orthorhombic SrAu5Ge2 (strontium gold germanide) (space group Immm, #71) / r2SCAN meta-GGA / N(EF) 0.28 per eV per atom
hexagonal MnPdAs (manganese palladium arsenide) (space group P-62m, #189) / r2SCAN meta-GGA / N(EF) 0.29 per eV per atom
cubic La-Cu-Ag-In compound LaCuAgIn (space group F-43m, #216) / r2SCAN meta-GGA / N(EF) 0.35 per eV per atom
Cr4RhIr (space group F-43m) / r2SCAN meta-GGA / N(EF) 0.54 per eV per atom
tetragonal SrFeCoSi2 (strontium iron cobalt silicide) (space group I-4m2, #119) / r2SCAN meta-GGA / N(EF) 0.41 per eV per atom
orthorhombic RbGdCuS3 (rubidium gadolinium copper sulfide) (space group Cmcm, #63) / r2SCAN+rVV10 / N(EF) 0.48 per eV per atom
monoclinic Ti-Au-Zn compound Ti3Au2Zn4 (space group C2/m, #12) / r2SCAN meta-GGA / N(EF) 0.54 per eV per atom
CoNiSb6 (space group C2/m) / r2SCAN meta-GGA / N(EF) 0.40 per eV per atom
orthorhombic V-Pd-Pt compound V2PdPt3 (space group Pmm2, #25) / r2SCAN meta-GGA / N(EF) 0.53 per eV per atom
tetragonal Sr4Fe3O10 (strontium iron oxide) (space group I4/mmm, #139) / r2SCAN+U / N(EF) 0.10 per eV per atom
rhombohedral Li3AmS3 (lithium americium sulfide) (space group R-3, #148) / r2SCAN meta-GGA / N(EF) 0.21 per eV per atom
tetragonal V-Fe-Pt compound V2FePt (space group P4/mmm, #123) / r2SCAN meta-GGA / N(EF) 0.70 per eV per atom